Simulation summary

Rb₂MgSnO₄ (1 0 0) [I4̄, No. 82] was studied in r2SCAN, where its ionization potential equals 4.2 eV.
Within PBEsol, LaAs₂ (1 0 1) [P2₁/c, No. 14] is found to have an ionization potential of 4.2 eV.